{"formula": "CH3 adlayer on the Ru(10-15) surface", "case": "slab area 1.35 × 10⁻¹⁴ cm² per cell", "xc": "rev-vdW-DF2", "integral adsorption energy per adsorbate at 0.7 nm⁻² (negative if bound) [eV]": -2.63, "integral adsorption energy per adsorbate at 3.0 nm⁻² (negative if bound) [eV]": -2.59, "integral adsorption energy per adsorbate at 4.4 nm⁻² (negative if bound) [eV]": -2.42, "integral adsorption energy per adsorbate at 5.9 nm⁻² (negative if bound) [eV]": -2.33, "integral adsorption energy per adsorbate at 7.4 nm⁻² (negative if bound) [eV]": -2.27, "integral adsorption energy per adsorbate at 8.9 nm⁻² (negative if bound) [eV]": -2.17}
{"formula": "CO* on Al-terminated θ-CuAl2(001)", "case": "slab area 1.46 × 10⁻¹⁴ cm² per cell", "xc": "rev-vdW-DF2", "remark": "not checked against measurements", "integral adsorption energy per adsorbate at 0.7 nm⁻² (negative if bound) [eV]": -0.82}
{"formula": "overlayer of NO on Si-terminated TiSi(210) (b < c < a setting)", "case": "slab area 0.97 × 10⁻¹⁴ cm² per cell", "xc": "r2SCAN+rVV10//rev-vdW-DF2", "remark": "not checked against measurements; the surface itself rearranges; a forced packing, past saturation", "integral adsorption energy per adsorbate at 13.3 nm⁻² (negative if bound) [eV]": -1.76}
{"formula": "adsorbed layer of CH3 on Si-terminated CoSi2(111)", "case": "slab area 1.12 × 10⁻¹⁴ cm² per cell", "xc": "RPBE//rev-vdW-DF2", "remark": "not checked against measurements", "integral adsorption energy per adsorbate at 0.9 nm⁻² (negative if bound) [eV]": -1.90}
{"formula": "adlayer of tmeda on Si-terminated NiSi2(111)", "case": "1.54 nm² cell, tmeda: tetramethylethylenediamine", "xc": "RPBE//rev-vdW-DF2", "remark": "not checked against measurements", "integral adsorption energy per adsorbate at 0.7 nm⁻² (negative if bound) [eV]": 0.10, "integral adsorption energy per adsorbate at 1.3 nm⁻² (negative if bound) [eV]": 0.32, "integral adsorption energy per adsorbate at 2.6 nm⁻² (negative if bound) [eV]": 0.18}
{"formula": "CH3 adlayer on the Cu(111) surface", "case": "slab area 0.9 × 10⁻¹⁴ cm² per cell", "xc": "optB88-vdW//rev-vdW-DF2", "remark": "at best metastable in rev-vdW-DF2; a forced packing, past saturation", "integral adsorption energy per adsorbate at 11.1 nm⁻² (negative if bound) [eV]": -1.08}
{"formula": "adsorbed layer of 1,3-C6H8 on Ir(111)", "case": "1.61 nm² cell, chd: 1,3-cyclohexadiene", "xc": "optB88-vdW//rev-vdW-DF2", "remark": "not checked against measurements", "integral adsorption energy per adsorbate at 0.6 nm⁻² (negative if bound) [eV]": -2.44, "integral adsorption energy per adsorbate at 1.2 nm⁻² (negative if bound) [eV]": -2.37, "integral adsorption energy per adsorbate at 1.9 nm⁻² (negative if bound) [eV]": -2.31, "integral adsorption energy per adsorbate at 2.5 nm⁻² (negative if bound) [eV]": -2.27}
{"formula": "NO-covered Si-terminated tetragonal MoSi2(112)", "case": "slab area 1.24 × 10⁻¹⁴ cm² per cell", "xc": "rev-vdW-DF2", "remark": "not checked against measurements; the surface itself rearranges; at best metastable in rev-vdW-DF2", "integral adsorption energy per adsorbate at 6.5 nm⁻² (negative if bound) [eV]": -2.62}
{"formula": "CH3(ads) on RuSi(110) (CsCl structure type), mixed Ru–Si termination", "case": "slab area 0.97 × 10⁻¹⁴ cm² per cell", "xc": "r2SCAN+rVV10//rev-vdW-DF2", "remark": "not checked against measurements", "integral adsorption energy per adsorbate at 1.0 nm⁻² (negative if bound) [eV]": -1.68, "integral adsorption energy per adsorbate at 4.1 nm⁻² (negative if bound) [eV]": -1.73, "integral adsorption energy per adsorbate at 6.2 nm⁻² (negative if bound) [eV]": -1.66, "integral adsorption energy per adsorbate at 7.2 nm⁻² (negative if bound) [eV]": -1.65, "integral adsorption energy per adsorbate at 8.2 nm⁻² (negative if bound) [eV]": -1.66, "integral adsorption energy per adsorbate at 9.3 nm⁻² (negative if bound) [eV]": -1.58}
{"formula": "an adlayer of NO on Al/Co-terminated CoAl(110)", "case": "0.91 nm² cell", "xc": "optB88-vdW//rev-vdW-DF2", "remark": "not checked against measurements", "integral adsorption energy per adsorbate at 1.1 nm⁻² (negative if bound) [eV]": -2.62, "integral adsorption energy per adsorbate at 4.4 nm⁻² (negative if bound) [eV]": -2.66, "integral adsorption energy per adsorbate at 6.6 nm⁻² (negative if bound) [eV]": -2.41, "integral adsorption energy per adsorbate at 8.8 nm⁻² (negative if bound) [eV]": -2.27, "integral adsorption energy per adsorbate at 9.9 nm⁻² (negative if bound) [eV]": -2.18, "integral adsorption energy per adsorbate at 13.2 nm⁻² (negative if bound) [eV]": -2.00}
{"formula": "CO adlayer on the Ni(111) surface", "case": "slab area 0.85 × 10⁻¹⁴ cm² per cell", "xc": "r2SCAN+rVV10//rev-vdW-DF2", "remark": "not checked against measurements; a forced packing, past saturation", "integral adsorption energy per adsorbate at 15.3 nm⁻² (negative if bound) [eV]": -1.53}
{"formula": "adlayer of chd on Al-terminated RuAl(100)", "case": "1.61 nm² cell, chd: 1,3-cyclohexadiene", "xc": "RPBE//rev-vdW-DF2", "remark": "not checked against measurements", "integral adsorption energy per adsorbate at 0.6 nm⁻² (negative if bound) [eV]": -0.71, "integral adsorption energy per adsorbate at 1.2 nm⁻² (negative if bound) [eV]": -0.69, "integral adsorption energy per adsorbate at 1.9 nm⁻² (negative if bound) [eV]": -0.62, "integral adsorption energy per adsorbate at 2.5 nm⁻² (negative if bound) [eV]": -0.56}